D019 ZrNi3 in P63/mmc, r2SCAN structure by r2SCAN → Sharvin conductance per unit area through the (0001) plane 0.355 ×10¹⁵ S/m², Sharvin conductance per unit area through the (10-10) plane 0.180 ×10¹⁵ S/m², Sharvin conductance per unit area through the (11-20) plane 0.180 ×10¹⁵ S/m², Sharvin conductance per unit area through the (10-11) plane 0.281 ×10¹⁵ S/m²
BaRh2Ge2 in I4/mmm, r2SCAN structure by LAK → Sharvin conductance per unit area through the (001) plane 0.269 ×10¹⁵ S/m², Sharvin conductance per unit area through the (100) plane 0.203 ×10¹⁵ S/m², Sharvin conductance per unit area through the (110) plane 0.208 ×10¹⁵ S/m², Sharvin conductance per unit area through the (101) plane 0.229 ×10¹⁵ S/m², Sharvin conductance per unit area through the (111) plane 0.218 ×10¹⁵ S/m²
LuCu2Si2 in I4/mmm, r2SCAN structure by PBEsol → Sharvin conductance per unit area through the (001) plane 0.430 ×10¹⁵ S/m², Sharvin conductance per unit area through the (100) plane 0.440 ×10¹⁵ S/m², Sharvin conductance per unit area through the (110) plane 0.423 ×10¹⁵ S/m², Sharvin conductance per unit area through the (101) plane 0.443 ×10¹⁵ S/m², Sharvin conductance per unit area through the (111) plane 0.424 ×10¹⁵ S/m²
ScRe2 in P63/mmc, r2SCAN structure by HSE06 → Sharvin conductance per unit area through the (0001) plane 0.618 ×10¹⁵ S/m², Sharvin conductance per unit area through the (10-10) plane 0.492 ×10¹⁵ S/m², Sharvin conductance per unit area through the (11-20) plane 0.500 ×10¹⁵ S/m², Sharvin conductance per unit area through the (10-11) plane 0.551 ×10¹⁵ S/m²
Y3ReB7 in Cmcm, r2SCAN structure, axes a < c < b by HSE06 → Sharvin conductance per unit area through the (001) plane 0.131 ×10¹⁵ S/m², Sharvin conductance per unit area through the (100) plane 0.255 ×10¹⁵ S/m², Sharvin conductance per unit area through the (010) plane 0.115 ×10¹⁵ S/m², Sharvin conductance per unit area through the (110) plane 0.250 ×10¹⁵ S/m², Sharvin conductance per unit area through the (101) plane 0.247 ×10¹⁵ S/m², Sharvin conductance per unit area through the (011) plane 0.132 ×10¹⁵ S/m²
ScRu6P4 in P-6m2, r2SCAN structure by PBEsol → Sharvin conductance per unit area through the (0001) plane 0.596 ×10¹⁵ S/m², Sharvin conductance per unit area through the (10-10) plane 0.247 ×10¹⁵ S/m², Sharvin conductance per unit area through the (11-20) plane 0.247 ×10¹⁵ S/m², Sharvin conductance per unit area through the (10-11) plane 0.520 ×10¹⁵ S/m²
Y4RuCd in F-43m, r2SCAN structure by HSE06 → Sharvin conductance per unit area through the (001) plane 0.0999 ×10¹⁵ S/m², Sharvin conductance per unit area through the (110) plane 0.102 ×10¹⁵ S/m², Sharvin conductance per unit area through the (111) plane 0.101 ×10¹⁵ S/m²
SrPd4B in Pnma, r2SCAN structure, axes b < a < c by r2SCAN with spin–orbit coupling → Sharvin conductance per unit area through the (001) plane 0.221 ×10¹⁵ S/m², Sharvin conductance per unit area through the (100) plane 0.405 ×10¹⁵ S/m², Sharvin conductance per unit area through the (010) plane 0.279 ×10¹⁵ S/m², Sharvin conductance per unit area through the (110) plane 0.337 ×10¹⁵ S/m², Sharvin conductance per unit area through the (101) plane 0.371 ×10¹⁵ S/m², Sharvin conductance per unit area through the (011) plane 0.273 ×10¹⁵ S/m²
A15 V3Ir, r2SCAN structure by r2SCAN with spin–orbit coupling → Sharvin conductance per unit area through the (001) plane 0.516 ×10¹⁵ S/m², Sharvin conductance per unit area through the (110) plane 0.513 ×10¹⁵ S/m², Sharvin conductance per unit area through the (111) plane 0.530 ×10¹⁵ S/m²
Zr5AlSb3 in P63/mcm, r2SCAN structure by r2SCAN with spin–orbit coupling → Sharvin conductance per unit area through the (0001) plane 0.227 ×10¹⁵ S/m², Sharvin conductance per unit area through the (10-10) plane 0.198 ×10¹⁵ S/m², Sharvin conductance per unit area through the (11-20) plane 0.197 ×10¹⁵ S/m², Sharvin conductance per unit area through the (10-11) plane 0.221 ×10¹⁵ S/m²
CaPt5 in P6/mmm, r2SCAN structure by r2SCAN with spin–orbit coupling → Sharvin conductance per unit area through the (0001) plane 0.581 ×10¹⁵ S/m², Sharvin conductance per unit area through the (10-10) plane 0.445 ×10¹⁵ S/m², Sharvin conductance per unit area through the (11-20) plane 0.453 ×10¹⁵ S/m², Sharvin conductance per unit area through the (10-11) plane 0.584 ×10¹⁵ S/m²
Y5Ge4 in Cmce, r2SCAN structure, axes b < c < a by LAK → Sharvin conductance per unit area through the (111) plane 0.253 ×10¹⁵ S/m²